HSE06 on r2SCAN geometries predicts that an O atom (bonded to 3 Ga; 2.34 Å from the defect) at interstitial H (charge -1; as a hydroxyl; nearest metals Zn at 2.5 Å, Ga at 2.5 Å, In at 2.7 Å, Ga at 2.8 Å and Ga at 2.8 Å) in amorphous 2:2:1 indium-gallium-zinc oxide (remark: such values missed their lab check; a learned potential made the glass; metals trap two of the electrons, and in HSE06 such forms are almost never as stable as charge +1) has a quadrupole coupling C_Q of ¹⁷O of 5.97 MHz. DFT (r2SCAN) gives ZB GaN containing 8.33% magnesium and 8.33% hafnium (cation basis) (stress-free, one quasi-random Ga40Mg4Hf4N48 cell) (remark: the same calculation in HSE06 missed its lab check) a computed band gap (counting any defect levels) of 2.0 eV. RPBE//rev-vdW-DF2 predicts that the reaction cyclo[CH(SiCl2)CHCHCHCH]* → (Cp)* + SiCl2* on Si-terminated PtSi(011) (axes b < a < c) has an activation barrier from the adsorbed reactant of 1.31 eV. B2GP-PLYP-D3(BJ)//ωB97X-D3(BJ) predicts that the gas-phase dissociative ionization e⁻ + Ru(EtCp)Et(CO) → Ru(EtCp)Et + CO⁺ + 2 e⁻ (remark: not checked against measurements) has a thermochemical threshold energy at 0 K of 16.48 eV. HSE06-D3(BJ)//r2SCAN+rVV10 predicts that the etch reaction 1/2 Ga2O3(s) + 3 HCl(g) + NH3(g) → GaCl3(NH3)(g) + 1.5 H2O(g) of Ga2O3 in its bulk form in C2/m (remark: only r2SCAN+rVV10 has a lab check's verdict) has an overall reaction energy per atom removed of -1.51 eV. LC-ωPBE-D3(BJ)/SMD//B3LYP-D4 gives the reaction HF + GeH(SiH3)3 → GeF(SiH3)3 + H2 in aqueous solution (undissociated molecules at 1 mol/L in pure water, no explicit solvent) (remark: checked against only a few measurements; the continuum hydrates HF too weakly) a Gibbs energy of reaction at 25 °C of -8.9 kJ/mol. HISS predicts that oxygen vacancy with incorporated hydrogen near the interface of amorphous SiO2 on amorphous InGaZnO4, model 2 (2.3 Å into the amorphous InGaZnO4 from interface 1) (remark: one site in one model; not checked against measurements) has a binding energy (positive if bound) relative to a free H atom (charge +1 before and after) of 3.39 eV. r2SCAN+rVV10 predicts that Hf0.5Zr0.5O2:Gd (Pca2₁, 6.25% cation-site substitution, 1.56% of O sites vacant for charge balance) (clamped to the polar phase's (111) plane at 0% biaxial strain, in its own lowest orientation, one quasi-random Hf15Zr15Gd2O63 cell) has a mean Bader charge of Gd of 2.20 e, a mean Bader charge of Hf of 2.73 e, a mean Bader charge of Zr of 2.69 e and a mean Bader charge of O of -1.36 e. r2SCAN ΔSCF gives an O atom (of a hydroxyl; neighbours Ga at 1.89 Å (which has 4 O), Ga at 2.05 Å (5 O); H at 1.008 Å; 1.01 Å from the defect) at interstitial H (charge -1; as a hydroxyl; nearest metals Ga at 2.3 Å, Ga at 2.5 Å, Ga at 2.6 Å, Zn at 3.1 Å and Zn at 3.1 Å) in amorphous Ga-Zn mixed oxide with a molar Ga-to-Zn ratio of 1:2 (remark: a learned potential made the glass; metals trap two of the electrons, and in HSE06 such forms are almost never as stable as charge +1; without the cell's charged background, about 0.2 eV higher per unit of positive charge) a core-level O 1s binding-energy shift (relative to its element's mean in the defect-free film) of 1.28 eV. LAK on r2SCAN geometries gives an O atom (bonded to 2 In and 2 Zn; to 3 In and 2 Zn without the defect; 3.39 Å from the defect) at an O vacancy holding two H (charge 0; as two H on metals; the missing O was bonded to 4 In; nearest metals In at 2.3 Å, In at 2.6 Å, In at 2.6 Å, In at 2.8 Å and Zn at 3.0 Å) in amorphous In-Zn mixed oxide with a molar In-to-Zn ratio of 1:2 (remark: such values missed their lab check; a learned potential made the glass) a quadrupole coupling C_Q of ¹⁷O of 1.33 MHz. r2SCAN+rVV10 predicts that one HF molecule in PSG with a 1:8 P:Si atomic ratio (modeled as Si32P4O74) (at one cell's lowest site, centred 2.35 Å from the nearest atom of the undisturbed glass, closest contact H to O 1.47 Å, at rest) (remark: the glass is a bond-switching model) has a harmonic wavenumber of the guest with the glass held still (highest mode) of 3010 cm-1, a harmonic wavenumber of the guest with the glass held still (2nd highest mode) of 910 cm-1, a harmonic wavenumber of the guest with the glass held still (3rd highest mode) of 860 cm-1, a harmonic wavenumber of the guest with the glass held still (4th highest mode) of 290 cm-1, a harmonic wavenumber of the guest with the glass held still (5th highest mode) of 140 cm-1 and a harmonic wavenumber of the guest with the glass held still (6th highest mode) of 70 cm-1. rev-vdW-DF2//r2SCAN+rVV10 gives the etch step *Rh + *O → RhO(g) (the Rh is an adatom, and takes O from the terrace) on Rh(111) with 1.0 O/nm² on the terrace (0.99 nm² cell) (remark: not checked against measurements; its electronic state is in doubt; r2SCAN+rVV10's magnetism here may be an artefact) a reaction energy (to the adsorbed products, before desorption) of 0.21 eV.